rev-vdW-DF2 run on Ti(N(CH3)2)2 adsorbed on Si-terminated TiSi(210) (axes b < c < a) finished: shortest bond from adsorbate Ti to surface Si = 2.40 Å, shortest bond from adsorbate Ti to surface Ti = 2.86 Å, shortest bond from adsorbate N to surface Ti = 2.22 Å, longest Ti-C bond length within the adsorbate = 2.50 Å, longest Ti-N bond length within the adsorbate = 2.08 Å, longest C-N bond length within the adsorbate = 1.47 Å
LAK on r²SCAN geometries run on amorphous InGaZnO₄ with a low mass density of 5.53 g cm⁻³, O atom (bonded to 3 In and 1 Ga; to 4 In without the defect; 3.84 Å from the defect) at an O vacancy holding one H (charge -1; as H on metal; the missing O was bonded to 4 In; nearest metals In at 1.9 Å, In at 2.0 Å, In at 2.5 Å, In at 2.7 Å and Ga at 3.6 Å) (remark: such values missed their lab check; a learned potential made the glass; metals trap two of the electrons, and in HSE06 such forms are almost never as stable as charge +1; includes a lasting rearrangement of the glass) finished: quadrupole coupling C_Q of ¹⁷O = 2.15 MHz
harmonic transition-state theory on optB88-vdW//rev-vdW-DF2 run on the reaction Mo(EtCp)* → Mo* + (EtCp)* on Mo(110) (remark: the same calculation in rev-vdW-DF2 missed its lab check on barriers) finished: log10 of the forward rate constant in s⁻¹ (200 °C) = 10.6, log10 of the forward rate constant in s⁻¹ (300 °C) = 11.0, log10 of the forward rate constant in s⁻¹ (400 °C) = 11.3, log10 of the backward rate constant in s⁻¹ (300 °C, per site at unit coverages) = 10.2
LC-ωPBE-D3(BJ)/SMD//B3LYP-D4 run on the aqueous cleavage of the Si-O bond of Si(OSiH3)3-OH (a cluster model of SiO2) by H2F3⁻, 3 further explicit waters, etchant at 1 mol/L, an alternative to the lowest path found, associative path (remark: this method missed its lab check) finished: Gibbs energy barrier at 25 °C (largest rise from the reactants or any minimum reached first) = 60.2 kJ/mol
a collision-limit estimate on ωB97M-V//PBE0-D3(BJ) run on gas-phase reaction [Mg(SMe)2]2 → 2 Mg(SMe)2 (remark: not checked against measurements) finished: log10 of an upper bound on the high-pressure rate constant in s⁻¹ (200 °C) = -3.0, log10 of an upper bound on the high-pressure rate constant in s⁻¹ (300 °C) = 0.9, log10 of an upper bound on the high-pressure rate constant in s⁻¹ (400 °C) = 3.6
rev-vdW-DF2//r²SCAN+rVV10 run on fluorinated β-Ga₂O₃(010) with 11.6 F/nm², ligand transfer F* + Zn(C2H5)2 → C2H5* + ZnF(C2H5), which hands C2H5 to a top Ga atom (originally bonded to 3 F and 2 O), A = 1.37 nm² per surface cell (remark: r2SCAN+rVV10 missed its lab check on barriers; no saddle was found; the barrier from the intact adsorbed state is unknown; the product has a lower form; the surface is metastable, as it has a lower form) finished: overall barrier (largest rise from any state to a later one, desorption included) = 1.84 eV
r²SCAN on HSE06 geometries run on α-Al₂O₃, oxygen–hydrogen complex (Oᵢ–Hᵢ), charge 0, spin 1/2, about C1 symmetry, nucleus: Al with 6 O at 1.82 to 2.04 Å, 2.31 Å from the atom with the most spin (remark: this charge is never the stable one) finished: quadrupole coupling eQVzz/h of ²⁷Al = 6.31 MHz, net spin on the atom (in its Voronoi cell) = -0.005 electrons
r²SCAN ΔSCF run on HfZrO₄ [Pc], carbon–carbon complex (C_{O}–C_{O}), polar orthorhombic phase, Hf and Zr in alternate (001) planes, charge 0, on the O site with 2 Hf at 2.12 to 2.24 Å and 2 Zr at 2.15 to 2.26 Å and the O site with 2 Hf at 2.13 to 2.25 Å and 2 Zr at 2.13 to 2.26 Å, atom: C with 1 C at 1.36 Å, 2 Zr at 2.19 to 2.23 Å and 2 Hf at 2.45 to 2.82 Å, part of the defect (remark: such values missed their lab check) finished: core-level C 1s binding-energy shift (relative to C on O's site at charge -2) = 3.19 eV, initial-state part of the C 1s shift (relative to C on O's site at charge -2) = 3.02 eV, final-state (screening) part of the C 1s shift (relative to C on O's site at charge -2) = 0.17 eV